{"compound": "cyclo[CH(SiI3)CHCHCHCH] adsorbed on Si-terminated C49-TiSi2(021) (axes a < c < b)", "method": "rev-vdW-DF2", "shortest C–Si bond length between adsorbate and surface [Å]": 1.99, "maximum I–Si bond distance in the adsorbate [Å]": 2.47, "adsorbate Si–C bond length [Å]": 1.90, "maximum C–C bond distance in the adsorbate [Å]": 1.55}
{"compound": "CHCHCHCC bound to the silicon-terminated (10-11) face of hexagonal-phase MoSi2", "method": "rev-vdW-DF2", "shortest C–Si bond length between adsorbate and surface [Å]": 1.83, "shortest C–Mo bond length between adsorbate and surface [Å]": 2.32, "maximum C–C bond distance in the adsorbate [Å]": 1.48, "maximum C–H bond distance in the adsorbate [Å]": 1.10}
{"compound": "CH3CH2CHCH adsorbed on Si-terminated PtSi(011) (axes b < a < c)", "method": "rev-vdW-DF2", "shortest C–Si bond length between adsorbate and surface [Å]": 1.85, "maximum C–C bond distance in the adsorbate [Å]": 1.54}
{"compound": "NiCp2 adsorbed on Si-terminated NiSi2(111)", "method": "rev-vdW-DF2", "shortest C–Si bond length between adsorbate and surface [Å]": 2.00, "maximum Ni–C bond distance in the adsorbate [Å]": 2.14, "maximum C–C bond distance in the adsorbate [Å]": 1.59}
{"compound": "CoCp2 adsorbed on bare NiSi(010), in the setting Pnma, whose b is the shortest axis", "system": "not dissociated, surface concentration 0.89E14 cm-2", "method": "r2SCAN+rVV10", "remark": "partly dissociated, with a bond stretched by over 18%; the thin slab distorts; the surface is metastable, as it has a lower form", "shortest bond from adsorbate C to surface Si [Å]": 1.94, "maximum change in Co–C bond length upon adsorption [Å]": 0.583, "largest change in d(C–C) from the free to the adsorbed molecule [Å]": 0.134, "maximum change in C–H bond length upon adsorption [Å]": 0.019}
{"compound": "pyrrole adsorbed on bare CoSi2(111), ending in a Si-Co-Si trilayer", "system": "not dissociated, surface concentration 0.91E14 cm-2", "method": "rev-vdW-DF2", "shortest bond from adsorbate C to surface Si [Å]": 2.20}